First-principles data

DFT (r2SCAN) gives the HfIrCuAl(110) surface [F-43m, #216] (thickness t = 8.8 Å) a specific surface energy of 1.81 J/m^2.